Computed values

| Crystal | Case | Theory | Remark | Result |
|---|---|---|---|---|
| rock-salt MgO with 1 Al in place of Mg and 1 Li in place of Mg in a 16 f.u. cell | stress-free I4/mmm structure, most stable ordering found, pseudocubic frame with a ≤ b ≤ c | PBEsol on r2SCAN+rVV10 geometries | this method missed its lab check | clamped-ion permittivity ε∞,a 3.15; ε∞ (E ∥ b) 3.15; cc component of the high-frequency dielectric tensor ε∞ 3.15 |
| GaN (gallium nitride) | boron incorporated on the gallium sublattice neighboring manganese incorporated on the gallium sublattice, charge +2, spin 1, about Cs symmetry, nucleus: Mn with 4 N at 1.69 to 1.85 Å, part of the defect and with the most spin | r2SCAN on HSE06 geometries | - | spin density integrated over the atom's Voronoi cell 1.925 electrons |